H_i (intralayer) in free-standing monolayer 1T-ZrS₂ by dielectric-dependent range-separated hybrid r2SCAN (remark: the same atoms are lower as another defect; such values missed their lab check) → ε(+1/-1) − Ev 1.71 eV, Ec − ε(+1/-1) 1.15 eV, (+1/-1) charge transition level relative to the vacuum level -5.80 eV
B-ditantalum pentoxide, point defect Sr_{Ta} by DD-RSH-CAM → ε(+3/+1) − Ev 1.43 eV, Ec − ε(+3/+1) 4.23 eV, ε(+1/-1) − Ev 2.11 eV, Ec − ε(+1/-1) 3.54 eV, ε(-1/-3) − Ev 2.56 eV, Ec − ε(-1/-3) 3.10 eV
alpha-quartz silicon(IV) oxide (#154), point defect Sb_{Si} by G0W0@r2SCAN + r2SCAN relaxation energies (remark: the host's gap may be too narrow; not converged with the cell's size; not checked against measurements) → ε(+1/0) − Ev 4.61 eV, ε(0/-1) − Ev 5.02 eV
zinc blende aluminium arsenide (#216), point defect Nᵢ by r2SCAN with HSE06 band edges (remark: a lower state may be missing) → ε(+1/0) − Ev 0.32 eV, Ec − ε(+1/0) 1.77 eV, ε(0/-1) − Ev 1.23 eV, Ec − ε(0/-1) 0.86 eV, ε(-1/-3) − Ev 1.69 eV, Ec − ε(-1/-3) 0.40 eV
diamond-cubic Ge (Fd-3m), interstitial H, net spin 1 μB at charge 0 and 0 μB at charge -1, in a metastable form at charge 0 by DD-r2SCAN (remark: one charge is never the lowest (negative U)) → ε(0/-1) − Ev 0.07 eV, Ec − ε(0/-1) 0.64 eV
α-trisilicon tetranitride, point defect Zr_{Si}, 6c Wyckoff site, 4 N neighbors, mean distance 1.74 Å by G0W0@r2SCAN + r2SCAN relaxation energies (remark: less sure for a partly filled d or f shell; the host's gap may be too narrow; not converged with the cell's size; not checked against measurements) → ε(0/-1) − Ev 5.33 eV
beta-Ga2O3 (C2/m), vacancy of O, on the O site with 3 Ga neighbours at a mean 1.91 Å, net spin 1 μB at charge +1 and 0 μB at charge 0, in a metastable form at charge 0 by r2SCAN (remark: one charge is never the lowest (negative U); this method missed its lab check) → ε(+1/0) − Ev 1.87 eV, Ec − ε(+1/0) 1.15 eV
zinc blende gallium monophosphide, point defect N_{P} by DD-RSH-CAM → ε(0/-1) − Ev 2.16 eV, Ec − ε(0/-1) 0.16 eV; vs measured: GaP (F-43m): defect level below the conduction band = 0.01 eV (for N, isoelectronic trap (acceptor-like), N on P site), defect level below the conduction band = 0.01 eV (for N, isoelectronic acceptor, N on P site)
Si2ON2 (Cmc21), W on Si's site by HSE06 (remark: spin-orbit coupling matters here, and is left out; less sure for a partly filled d or f shell; the host's gap may be too narrow) → ε(+2/+1) − Ev 1.54 eV, Ec − ε(+2/+1) 5.05 eV, ε(+1/0) − Ev 3.00 eV, Ec − ε(+1/0) 3.59 eV
IGZO (#160), point defect Zr_{In} by DD-RSH-CAM + a hydrogenic model with r2SCAN's band mass (remark: less sure for a partly filled d or f shell; the host's gap may be too wide; this method missed its lab check) → ε(+1/0) − Ev 4.44 eV, Ec − ε(+1/0) 0.03 eV
Au adatom defect on a suspended 1T-HfSe₂ monolayer by r2SCAN+rVV10 with spin–orbit coupling (remark: such values missed their lab check) → ε(+1/0) − Ev 0.57 eV, Ec − ε(+1/0) 0.22 eV, (+1/0) charge transition level relative to the vacuum level -5.15 eV, ε(0/-1) − Ev 0.75 eV, Ec − ε(0/-1) 0.03 eV, (0/-1) charge transition level relative to the vacuum level -4.96 eV
hafnium zirconate (#7), point defect Pt_{Hf}, spin-polarized, total moment 0 μB at charge state -2 and 1 μB at charge state -3, not the lowest-energy structure but a metastable one at charge state -2 by DD-r2SCAN (remark: it has rearranged away from the named sites; one charge is never the lowest (negative U)) → ε(-2/-3) − Ev 4.42 eV, Ec − ε(-2/-3) 1.92 eV
Ge_W point defect in suspended monolayer 2H-WS₂ by dielectric-dependent range-separated hybrid r2SCAN (remark: such values missed their lab check) → ε(-1/-2) − Ev 2.41 eV, Ec − ε(-1/-2) 0.52 eV, (-1/-2) charge transition level relative to the vacuum level -4.02 eV
Fe_Mo point defect in suspended monolayer 2H-MoS₂ by r2SCAN+rVV10 (remark: such values missed their lab check) → ε(0/-1) − Ev 1.36 eV, Ec − ε(0/-1) 0.41 eV, (0/-1) charge transition level relative to the vacuum level -4.80 eV, ε(-1/-2) − Ev 2.23 eV, Ec − ε(-1/-2) -0.46 eV, (-1/-2) charge transition level relative to the vacuum level -3.93 eV
diamond cubic Si (Fd-3m), Tc on Si's site, in its lowest form at each charge by DD-r2SCAN → ε(+1/0) − Ev 0.04 eV, dε(+1/0)/dP, referenced to the VBM -12 meV/GPa, pressure coefficient of the energy separation from the (+1/0) level up to the CBM -5 meV/GPa; vs measured: Si (Fd-3m): defect level below the conduction band = 0.35 eV (for Tc, donor)
hexagonal boron nitride, point defect Pd_{B} by DD-RSH-CAM (remark: less sure for a partly filled d or f shell) → ε(-2/-3) − Ev 5.94 eV, Ec − ε(-2/-3) 0.79 eV
Sb adatom on a freestanding InSe monolayer by r2SCAN+rVV10 with spin–orbit coupling (remark: such values missed their lab check) → ε(+2/+1) − Ev -0.41 eV, Ec − ε(+2/+1) 2.45 eV, (+2/+1) charge transition level relative to the vacuum level -6.65 eV, ε(+1/0) − Ev 1.04 eV, Ec − ε(+1/0) 1.00 eV, (+1/0) charge transition level relative to the vacuum level -5.20 eV
HfO2 (Pca21), interstitial Cr by r2SCAN with HSE06 band edges (remark: a lower state may be missing; less sure for a partly filled d or f shell; an unsure finite-size correction; the host's gap may be too narrow) → ε(+4/+3) − Ev 1.01 eV, Ec − ε(+4/+3) 5.07 eV
Ta_W point defect in suspended monolayer 2H-WTe₂ by HSE06 (remark: depends on the cell's size; such values missed their lab check) → ε(+1/0) − Ev -0.17 eV, Ec − ε(+1/0) 1.70 eV, (+1/0) charge transition level relative to the vacuum level -5.17 eV
polar orthorhombic zirconium(IV) oxide, point defect W_{Zr} by r2SCAN with HSE06 band edges (remark: spin-orbit coupling matters here, and is left out; less sure for a partly filled d or f shell; the host's gap may be too narrow) → ε(+2/+1) − Ev 3.13 eV, Ec − ε(+2/+1) 2.37 eV, ε(+1/0) − Ev 3.41 eV, Ec − ε(+1/0) 2.09 eV, ε(0/-1) − Ev 4.66 eV, Ec − ε(0/-1) 0.84 eV
α-aluminium trifluoride (#167), point defect Bᵢ by G0W0@r2SCAN + r2SCAN relaxation energies (remark: a lower state may be missing; an unsure finite-size correction; the host's gap may be too narrow; not converged with the cell's size; not checked against measurements) → ε(+3/+1) − Ev 7.07 eV
zinc-blende GaAs (F-43m), interstitial Al by DD-RSH-CAM + a hydrogenic model with r2SCAN's band mass (remark: a lower state may be missing; the guest may have taken a host atom's site; spin-orbit coupling matters here, and is left out; this method missed its lab check) → ε(+1/0) − Ev 1.57 eV, Ec − ε(+1/0) 0.00 eV
Ru_Mo point defect in suspended monolayer 2H-MoSe₂ by rev-vdW-DF2 (remark: such values missed their lab check) → ε(0/-1) − Ev 1.54 eV, Ec − ε(0/-1) -0.05 eV, (0/-1) charge transition level relative to the vacuum level -3.99 eV
Co-for-Pt substitution in a freestanding 1T-phase PtS₂ monolayer by dielectric-dependent range-separated hybrid r2SCAN (remark: a charge is only barely stable; such values missed their lab check) → ε(+1/0) − Ev 0.06 eV, Ec − ε(+1/0) 3.10 eV, (+1/0) charge transition level relative to the vacuum level -7.20 eV